Compound; Symmetry; System; Functional; Remark; Result
cyclo[C(CHC)CHCHCHCH] surface species on rhodium (111); -; -; rev-vdW-DF2; this method missed its lab check; formation energy (against CH4(g) and H2(g)) 6.05 eV
amorphous In-Ga oxide (In:Ga = 3:1); -; "In atom (bonded to 5 O; 3.52 Å from the defect) at an O vacancy holding two H (charge +2; as one H on metal and a hydroxyl; the missing O was bonded to 3 In; nearest metals In at 1.8 Å, In at 2.2 Å, In at 2.3 Å, In at 3.7 Å and In at 3.7 Å)"; r2SCAN; "such values missed their lab check, which had only other elements; a learned potential made the glass"; "quadrupole coupling C_Q of ¹¹⁵In -276 MHz; field-gradient asymmetry η 0.21"
neutral Ga atom interacting with a neutral Kr atom in vacuum; -; most stable electronic state found, E = 0 for the dissociated atoms; scalar-relativistic CCSD(T); not checked against measurements; "interaction energy (0.35 Å apart) 4881.1 eV; interaction energy (0.4 Å apart) 3413.3 eV; interaction energy (0.45 Å apart) 2446.4 eV; interaction energy (0.5 Å apart) 1783.3 eV; interaction energy (0.6 Å apart) 1019.7 eV; interaction energy (0.7 Å apart) 572.0 eV"
Al(C2H5)3* + TaF5* → Al(C2H5)3F* + TaF4* on Al3Ta(110) (Al termination); -; -; r2SCAN+rVV10//rev-vdW-DF2; this method puts whole depositions too far uphill; reaction energy (each species adsorbed separately) -0.01 eV
alpha-quartz silica; -; Ag_{Si}, charge -2, spin 1/2, about C2 symmetry, nucleus: Si with 4 O at 1.56 to 1.65 Å, 3.16 Å from the atom with the most spin, mean of 2 alike; HSE06; the isotropic part lacks core polarization; "isotropic ²⁹Si hyperfine coupling a 3.06 MHz; axial ²⁹Si hyperfine coupling b (A∥ = a + 2b) -1.04 MHz"
neutral Tc atom interacting with a neutral Bi atom in vacuum; -; most stable electronic state found, E = 0 for the dissociated atoms; scalar-relativistic LDA; not checked against measurements; "interaction energy (0.9 Å apart) 473.9 eV; interaction energy (1 Å apart) 301.7 eV; interaction energy (1.1 Å apart) 196.6 eV"
Pca2_1 Hf0.5Zr0.5O2 (001) slab in vacuum (6 cation layers); -; polar axis c, Hf and Zr in alternate planes, with 2 × (O replaced by NH) on each face per 26 Å² cell, faces named by its polarization as cut; HSE06 on r2SCAN+rVV10 geometries; "not checked against measurements; the film left that phase as it relaxed, and what it became depends on the search; sensitive to the arrangement of H"; vacuum level at the polarization's positive face minus that at its negative face 0.00 eV
*CH3CO + *O → *CH2CO + *OH on Ni(111); -; -; harmonic transition-state theory on RPBE//rev-vdW-DF2; the barrier may be too low, as DFT didn't follow the whole path; "log10 of the forward rate constant in s⁻¹ (200 °C, per site at unit coverages) 0.7; log10 of the forward rate constant in s⁻¹ (300 °C, per site at unit coverages) 2.7; log10 of the forward rate constant in s⁻¹ (400 °C, per site at unit coverages) 4.2; log10 of the backward rate constant in s⁻¹ (300 °C, per site at unit coverages) 7.9"
CH3NH adsorbed on the (110) facet of Al3Ti with Al as the terminating layer; -; -; rev-vdW-DF2; this method missed its lab check; formation energy (against CH4(g), NH3(g) and H2(g)) -0.16 eV
Ru(0001) (clean surface); -; reaction H2 → H* + H*, lateral cell area: 1.01 nm²; r2SCAN+rVV10; -; "H-H distance at the transition state (a bond that the reaction breaks) 1.17 Å; lower bound on the transition state's imaginary frequency 720 cm-1; zero-point correction to the transition-state energy (relative to the separated reactants) 0.01 eV"
cubic cobalt disilicide; Fm-3m, No. 225; Si_{Co}; PBEsol + dilute-defect thermodynamics; not checked against measurements; "effective (Arrhenius) formation energy at 300 °C (stoichiometric crystal) 0.51 eV; effective (Arrhenius) formation energy at 300 °C (0.2 at.% excess Co) 1.39 eV; effective (Arrhenius) formation energy at 300 °C (0.2 at.% excess Si) -0.01 eV"
cubic Li2RhAl; F-43m, No. 216; r2SCAN-relaxed structure; LAK; -; "ballistic conductance per area (across the (001) plane) 0.816 ×10¹⁵ S/m²; ballistic conductance per area (across the (110) plane) 0.771 ×10¹⁵ S/m²; ballistic conductance per area (across the (111) plane) 0.778 ×10¹⁵ S/m²"
a-In-Zn-O (cation ratio In:Zn = 1:1); -; "O atom (bonded to 3 In and 1 Zn; 3.21 Å from the defect) at an O vacancy (charge +2; the missing O was bonded to 4 In; nearest metals In at 2.1 Å, In at 2.3 Å, In at 2.3 Å, In at 2.6 Å and Zn at 3.0 Å)"; r2SCAN; "such values missed their lab check; a learned potential made the glass; the sign means little, as η is near 1"; "quadrupole coupling C_Q of ¹⁷O -1.78 MHz; field-gradient asymmetry η 0.98"
silicon; -; (Sn_{Si} + Si_{i}) complex, charge +1, spin 1/2, about Cs symmetry, nucleus: Si with 4 Si at 2.35 to 2.44 Å and 1 Sn at 2.68 Å, 2.43 Å from the atom with the most spin, mean of 2 alike; r2SCAN on HSE06 geometries; "this charge is never the stable one; the isotropic part lacks core polarization"; "isotropic ²⁹Si hyperfine coupling a -39.8 MHz; axial ²⁹Si hyperfine coupling b (A∥ = a + 2b) -2.95 MHz"
hydroxylated α-Al2O3(0001) with 15.3 bridging OH/nm², after adsorption of 4.4 HF/nm²; -; removal of one surface atom as H2O(g), lateral cell area of 1.37 nm²; r2SCAN+rVV10; "not checked against measurements; a rebuilt layer, which a real surface needn't reach; an upper bound"; removal energy (at the easiest site found, with any ligands taken from the surface) 0.73 eV
fourth intermediate in the aqueous cleavage of the Si-N bond of Si(NH2)3-N(SiH3)2 (a cluster model of silicon nitride) by H3PO4; -; "3 further explicit waters, etchant at 1 mol/L, associative path; at this point: adduct"; B3LYP-D4/C-PCM; -; Si-N distance (bond to the leaving group) 1.817 Å
Ti(NMe2)4 adsorbed on hydroxylated hexagonal La2O3(0001), with 10.0 OH per nm²; -; molecular adsorption, coverage 0.83 nm⁻²; r2SCAN+rVV10; "one of several forms of this termination; the surface is metastable, as it has a lower form"; "shortest bond from adsorbate Ti to surface O 2.19 Å; shortest hydrogen bond (O-H···N, from the surface's H to the acceptor) 1.83 Å; largest change in Ti-N bond length on adsorption 0.081 Å"
amorphous oxide with a metal composition of In:Ga:Zn = 2:1:2; -; "O atom (of a hydroxyl; neighbours Zn at 1.94 Å (which has 4 O), Zn at 2.03 Å (4 O), In at 2.43 Å (6 O); H at 0.973 Å; 0.97 Å from the defect) at interstitial H (charge -1; as a hydroxyl; nearest metals Zn at 2.3 Å, In at 2.5 Å, Zn at 2.5 Å, In at 2.6 Å and Ga at 2.7 Å)"; r2SCAN ΔSCF; "a learned potential made the glass; it may ionize in a larger cell; metals trap two of the electrons, and in HSE06 such forms are almost never as stable as charge +1; includes a lasting rearrangement of the glass; without the cell's charged background, about 0.2 eV higher per unit of positive charge"; core-level O 1s binding-energy shift (relative to its element's mean in the defect-free film) 1.00 eV
gas-phase ion-pair formation e⁻ + VO(OMe)2 → V(OMe)2⁺ + O⁻ + e⁻; -; -; CCSD(T)//ωB97X-D3(BJ); "not checked against measurements; some of this molecule's thresholds have a large triples correction"; thermochemical threshold energy at 0 K 12.01 eV
Br-terminated Ge(100)-(2×1) (one Br per dimer atom); -; "etch step (*Ge)GeBr3 → *GeBr + GeBr2(g) (GeBr2 leaving; once the site has reacted with 2 Br2), periodic slab with a lateral area of 1.28 nm²"; r2SCAN+rVV10; "not checked against measurements; includes the strain of a crowded layer; may include the relief of strain in an etched pit; other bonds change too"; reaction energy (to the adsorbed products, before desorption) -0.59 eV
third transition state in the aqueous cleavage of the B-N bond of B(OH)2-NHBH2 (a cluster model of boron nitride) by HF with H3O⁺; -; "3 further explicit waters, etchant at 1 mol/L, its parts already together, associative path; at this point: H transfer"; ωB97M-V/SMD//B3LYP-D4; -; "B-N Wiberg bond order (bond to the leaving group) 0.67; intrinsic atomic orbital charge on the central B 0.96 e; intrinsic atomic orbital charge on the leaving N -0.83 e"
neutral O atom interacting with a neutral Rh atom in vacuum; -; lowest-energy electronic state found; scalar-relativistic r2SCAN; -; "energy of the next electron configuration found above the lowest (1 Å apart) 0.10 eV; energy of the next electron configuration found above the lowest (1.1 Å apart) 0.18 eV; energy of the next electron configuration found above the lowest (1.2 Å apart) 0.52 eV; energy of the next electron configuration found above the lowest (1.3 Å apart) 0.83 eV"
cubic tungsten; Im-3m, No. 229; Cr on W's site at the top of the slip by 1/2[1-11] on (110); r2SCAN; -; "Bader charge of Cr (on the site nearest the fault plane) 0.42 e; distance from Cr to its nearest atom (on the site nearest the fault plane) 2.657 Å; Bader charge of Cr (far from the fault) 0.39 e; distance from Cr to its nearest atom (far from the fault) 2.711 Å; relaxation volume (far from the fault) -3.7 Å³"
amorphous oxide with a metal composition of In:Ga:Zn = 1:1:2; -; "O atom (neighbours Zn at 1.94 Å (which has 4 O), Zn at 1.95 Å (4 O), In at 2.19 Å (6 O), In at 2.23 Å (6 O); 4.45 Å from the defect) at interstitial H (charge 0; as H on metal; nearest metals Zn at 1.7 Å, In at 1.8 Å, Zn at 2.7 Å, Ga at 3.3 Å and In at 3.4 Å)"; LAK on r2SCAN geometries; "a learned potential made the glass; the structure isn't a minimum in HSE06; this form is never the stable one in HSE06"; "net s spin on the atom (in its PAW sphere) 0.002 electrons; net p spin on the atom (in its PAW sphere) 0.106 electrons"